- (001) Li₂SeO₄·H₂O surface [P2₁, monoclinic], terminated by H over O: r2SCAN filled surface states above valence top 0.17 eV, tensile surface stress averaged over directions 0.2 N/m
- (120) NbTa₂O₇F surface [Cmmm, orthorhombic], terminated by O over TaO: r2SCAN filled surface states above valence top 0.33 eV, tensile surface stress averaged over directions 2.0 N/m
- (110) CdAg₂GeS₄ surface [Pna2₁, orthorhombic], terminated by S over Ag₃GeS: r2SCAN filled surface states above valence top 0.31 eV, tensile surface stress averaged over directions 0.1 N/m
- (001) HgRbSbSe₃ surface [P2₁/c, monoclinic], terminated by Sb over Se: r²SCAN+rVV10 filled surface states above valence top 0.17 eV, tensile surface stress averaged over directions 0.0 N/m
- (010) CuYCaS₃ surface [Cmcm, orthorhombic], terminated by Ca over 2 S: r2SCAN filled surface states above valence top 0.29 eV, empty surface states below conduction bottom 0.13 eV, tensile surface stress averaged over directions -0.9 N/m
- sinoite (Si₂ON₂), (010) surface plane, terminated by 2 N over 2 Si: r2SCAN filled surface states above valence top 0.38 eV, empty surface states below conduction bottom 1.47 eV, tensile surface stress averaged over directions 0.8 N/m
- SrSnTeO6 [P312], (11-22) surface, ending in O over O: r2SCAN filled surface states above valence top 0.88 eV, empty surface states below conduction bottom 0.13 eV, tensile surface stress averaged over directions 0.5 N/m
- BiIn2IrO8 [Cmmm], (010) surface, ending in 2 O over BiIn2IrO4: r2SCAN filled surface states above valence top 0.16 eV, tensile surface stress averaged over directions 1.2 N/m
- (21̄1̄6) FeInB₂O₆ surface [R3̄, rhombohedral], terminated by O over B, O, O, O, FeIn and O: r²SCAN+U filled surface states above valence top 0.32 eV, tensile surface stress averaged over directions 0.7 N/m
- (102) InGeTaS₅ surface [P1̄, triclinic], terminated by GeS₂ over S: r2SCAN filled surface states above valence top 0.15 eV, tensile surface stress averaged over directions -0.1 N/m
- (001) β-AlF₃ surface, terminated by a half-occupied layer of F over F and Al: r2SCAN filled surface states above valence top 2.45 eV, empty surface states below conduction bottom 0.26 eV, tensile surface stress averaged over directions 0.7 N/m
- (101̄1) CdI2-type CoBr₂ surface, terminated by a half-occupied layer of Co over Br: r²SCAN+U+rVV10 filled surface states above valence top 0.41 eV, tensile surface stress averaged over directions -0.9 N/m
- (100) BeLiAs surface [P4/nmm, tetragonal], terminated by a half-occupied layer of BeLiAs over BeLiAs: r2SCAN filled surface states above valence top 0.49 eV, empty surface states below conduction bottom 0.29 eV, tensile surface stress averaged over directions 0.2 N/m
- Gd3GaO6 [Cmc21], (010) surface, ending in 2 O over O and 3 Gd: r2SCAN filled surface states above valence top 0.53 eV, empty surface states below conduction bottom 0.33 eV, tensile surface stress averaged over directions 1.9 N/m
- (010) BiHSe₂O₆ surface [Cmc2₁, orthorhombic], terminated by O over H: r²SCAN+rVV10 filled surface states above valence top 0.20 eV, empty surface states below conduction bottom 0.25 eV, tensile surface stress averaged over directions 0.5 N/m
- ilmenite CdSnO3 [R-3], (01-12) surface, ending in O over O and Cd: r2SCAN filled surface states above valence top 0.39 eV, tensile surface stress averaged over directions 0.8 N/m
- BaReH9 [P63/mmc], (10-10) surface, ending in H over 4 H, Re and 2 H: r2SCAN filled surface states above valence top 0.38 eV, tensile surface stress averaged over directions -0.1 N/m
- K2LiAlP2 [Ibam], (011) surface, ending in P over K: r2SCAN filled surface states above valence top 0.13 eV, empty surface states below conduction bottom 0.28 eV, tensile surface stress averaged over directions 0.0 N/m
- (010) SrN₆ surface [Fddd, orthorhombic], terminated by 2 N over SrN₂: r2SCAN filled surface states above valence top 0.37 eV, tensile surface stress averaged over directions -0.2 N/m
- (111) BaSF surface [C2/m, monoclinic], terminated by SF over 2 Ba: r2SCAN filled surface states above valence top 0.16 eV, tensile surface stress averaged over directions 1.0 N/m
- (102) Bi₂LaO₄I surface [P4/mmm, tetragonal], terminated by O over O and LaBi₂I: r2SCAN filled surface states above valence top 0.60 eV, tensile surface stress averaged over directions 0.6 N/m
- (011) K₂B₁₂F₁₂ surface [C2/c, monoclinic], terminated by F (out of B₂F) over a half-occupied layer of F, F (out of 3 F), B, B, BF, F, 2 F (out of 3 F), a half-occupied layer of F, 2 B (out of B₂F) and BF: r2SCAN filled surface states above valence top 0.67 eV, tensile surface stress averaged over directions 0.1 N/m
- HfTi3O8 [P-1], (10-2) surface, ending in HfTiO6 over 2 Ti: r2SCAN filled surface states above valence top 0.14 eV, tensile surface stress averaged over directions 0.3 N/m
- (100) Cu₃Y₃Sb₄ surface [I4̄3d, cubic], terminated by a half-occupied layer of Y₂Cu₂ over 2 Sb: r2SCAN filled surface states above valence top 0.15 eV, tensile surface stress averaged over directions 0.0 N/m